## alpha-Al2O3 (R-3c), interstitial Pd
HSE06 hybrid DFT results
remark: a further charge may be stable; a lower state may be missing; this method missed its lab check
lowest charge state that is stable: -2 e

## ionizing collision of an electron with a free InCl2Br molecule producing InCl2 + Br⁺ + 2e
ωB97M-V//ωB97X-D3(BJ) results
remark: not checked against measurements
0 K thermochemical threshold energy: 14.84 eV

## (001) silicon with a Si2N2O overlayer, Si dangling bond (backed by three Si, a centre of the Pb family) near the interface, 0.8 Å into the Si from interface 1, total charge 0, reaction: Si-H + H′2 → Si-H′ + HH′
HSE06 hybrid DFT results
remark: one path at one site in one model; this method missed its lab check
ΔEIS relative to a lone neutral passivated DB and H2 gas: 0.62 eV
E(TS) w.r.t. isolated passivated site (q = 0) + gas-phase H2: 3.02 eV
EFS relative to isolated neutral passivated site + H2(g): 0.51 eV

## gas-phase reaction Si(NMe2)3(dmae) → Si(NMe2)3 + dmae, dmae: 2-dimethylaminoethoxo
ωB97M(2)//PBE0-D3(BJ) results
remark: not checked against measurements
DH_298 (bond dissociation enthalpy): 506.6 kJ mol⁻¹

## the reaction (CH3)3CNH2* → CH3C(CH2)(CH3)NH2* + H* on Rh(111) precovered with 7.9 NH per nm², 1.01 nm² cell
harmonic transition-state theory on rev-vdW-DF2 results
remark: this method missed its lab check on clean surfaces' barriers; the layer rearranges into a higher form than its reference, and a lower one may exist; may be too fast, as any rise to the separated fragments isn't counted
log10 of the forward rate constant in s⁻¹ at 200 °C: -4.1
log10 of the forward rate constant in s⁻¹ at 300 °C: -1.4
log10 of the forward rate constant in s⁻¹ at 400 °C: 0.5
log10 of the unblocked reaction probability per gas-surface encounter at 300 °C (no blocking by the layer): -13.7

## amorphous Si3N4 with 4.3 NH2 and 4.3 NH per nm², dicarbonyl(methylcyclopentadienyl)(nitrosyl)molybdenum adsorbed on a full inhibitor layer of acetic acid (bound by AcOH + NH2* → C2H3O2* + NH3; 4.3 per nm²), less one molecule per cell,, 1.16 nm² cell, gas at 10 Pa
transition-state theory on optB88-vdW//r²SCAN+rVV10 results
remark: not checked against measurements; one patch of a glass that a learned potential made; the slab has a lower form; with estimated vibrations
log10 θeq of the intact molecule at 250 °C, neglecting reactions: -5.3

## the gas-phase dissociative ionization e⁻ + AlH2(nPr) → AlH(nPr) + H⁺ + 2 e⁻
CCSD(T)//ωB97X-D3(BJ) results
remark: not checked against measurements
0 K thermochemical threshold energy: 17.20 eV

## HfO2:(Y,Nb) in the polar Pca2₁ phase, on 6.25% and 6.25% of cation sites respectively, stress-free, one quasi-random Hf28Y2Nb2O64 cell, uniform polarization reversal with oxygen crossing the cation planes, through Pbcm
r2SCAN meta-GGA results
remark: not checked against measurements
barrier height for polarization switching: 169.0 meV per formula unit
reaction energy of polarization switching, E_final − E_initial, without dopant rearrangement: 1.3 meV per formula unit
spontaneous polarization Ps (half the switched charge along c): 69.2 μC cm⁻²

## CH3C(a) → CH3(a) + C(a) on the ruthenium (10-15) surface
r²SCAN+rVV10//rev-vdW-DF2 results
remark: not checked against measurements
ΔrE for separately adsorbed species: -0.18 eV

## gaseous ScCl3(OH2)⁺, doublet, cation of: aquatrichloroscandium
ωB97X-D3(BJ) results
ZPE correction: 0.779 eV
harmonic wavenumber of the lowest-frequency vibration: 53 cm^-1
ω_max (harmonic): 3834 cm^-1

## reaction Ru(tmm)(CO)3* → Ru(tmm)(CO)2* + CO* on Al-terminated RuAl(100), tmm: trimethylenemethane
RPBE//rev-vdW-DF2 results
remark: this method puts whole depositions too far uphill; a bond is so stretched that an adsorbate may be little more than its pieces
ΔrE for separately adsorbed species: -1.54 eV

## the gas-phase dissociative electron attachment e⁻ + AlH(OH) → AlH⁻ + OH
PBE0-D3(BJ)//ωB97X-D3(BJ) results
remark: not checked against measurements
0 K thermochemical threshold energy: 3.70 eV

## 2-atom Rh cluster on α-cristobalite SiO2(101) with 4.9 F per 100 Å², lowest form found, unreacted with the surface
HSE06+D3(BJ)//r²SCAN+rVV10 results
remark: the same calculation in r2SCAN+rVV10 missed its lab check; an atom lies within the surface; rests on an intact structure that is metastable against reacting with the surface; the flat form isn't level
cluster binding energy per atom vs. separated adatoms on the surface (positive = bound): 0.63 eV
detachment energy of one atom to an isolated adatom: 1.25 eV

## ordered Hf0.5Zr0.5O2 (Cmmm), interstitial B (B(i))
HSE06 hybrid DFT results
remark: a lower state may be missing; an unsure finite-size correction; the carriers may be the host's own; a charge may not be stable; the host's gap may be too narrow; this method missed its lab check
(3-/5-) thermodynamic transition level above the valence band edge: 5.02 eV
(3-/5-) thermodynamic transition level below the conduction band edge: 0.30 eV

## non-crystalline In-Ga oxide of metal composition In:Ga = 3:1, O atom (bonded to 3 In; to 4 In without the defect; 2.69 Å from the defect) at an O vacancy holding one H (charge +1; as H on metal; the missing O was bonded to 3 In and 1 Ga; nearest metals In at 2.1 Å, In at 2.4 Å, In at 2.5 Å, Ga at 3.2 Å and Ga at 3.4 Å)
r2SCAN meta-GGA results
remark: not checked against measurements; a learned potential made the glass; includes a lasting rearrangement of the glass; without the cell's charged background, about 0.2 eV higher per unit of positive charge; with the core hole its sign may differ
initial-state O 1s binding energy relative to the average for oxygen in the defect-free film: -0.19 eV
O 1s binding energy shift in the initial-state approximation, relative to the same atom without the defect: -0.28 eV

## zinc-blende InP (F-43m), Cr on In's site, with the pure elements as reservoirs
HSE06 hybrid DFT results
remark: a hybrid suits this metal reservoir poorly; not checked against measurements
defect formation energy at mid-gap: 1.12 eV
favoured charge state with the Fermi energy at the middle of the band gap: 0.00 e
ΔEf(q = +1) with the Fermi energy at the VBM: 0.90 eV
ΔEf(q = 0) with the Fermi energy at the VBM: 1.12 eV
ΔEf(q = -1) with the Fermi energy at the VBM: 1.92 eV